Simulation summary

- ScSeS (space group P-1): r²SCAN with spin–orbit coupling undoped Seebeck coefficient with scattering by density of states (900 K) 348 μV/K